Calculated properties

crystal; case; theory; remark; result
180° domain wall on the (010) plane of Pca2_1 HfO₂; with the tetragonal pattern kept and the polar layers in register; HSE06 on r²SCAN+rVV10 geometries; not checked against measurements; "wall energy 365.2 mJ/m²; barrier for the whole wall to move one step (with oxygen crossing the cation plane) 557.6 mJ/m²"
the 180° domain wall on (100) in polar orthorhombic (Pca21) ZrO2; with the tetragonal pattern kept and the polar layers in register, at -1% biaxial strain across the polar axis; PBEsol; not checked against measurements; "wall energy 203.9 mJ/m²; barrier for the whole wall to move one step (with oxygen staying in its cation tetrahedron) 66.6 mJ/m²; change in polarization across the wall (with oxygen staying in its cation tetrahedron) 115.4 μC/cm²"
the 180° domain wall on (21-30) in wurtzite ZnO; an IDB* with a kink every 2½ cells, whose step moves those kinks, at +5% biaxial strain across the polar axis; LDA on r²SCAN+rVV10 geometries; not checked against measurements; "wall energy 138 mJ/m²; barrier for the whole wall to move one step 36.3 mJ/m²"
w-ZnS with a 180° domain wall on (101̄0); IDB*-type zigzag inversion domain boundary; RPA@r²SCAN on r²SCAN+rVV10 geometries; "not checked against measurements; in a short cell, with convergence untested"; "wall energy 169 mJ/m²; barrier for the whole wall to move one step 244.0 mJ/m²"